DFT results

Compound, Case, Functional, Remark, I_IR per cell (E ⊥ surface) [km/mol]
hydroxylated (101) face of α-cristobalite SiO2 with 4.9 OH nm⁻² present as single silanols, "band of the torsion of OH bonded to Si (one mode per cell) at the reacting site before the step O-MoCl4* + N2H4 → O-MoCl3(NHNH2)* + HCl (earlier: MoCl5 binds at O-H and loses Cl as HCl), 1.6 nm² cell", r2SCAN+rVV10, not checked against measurements, 5.5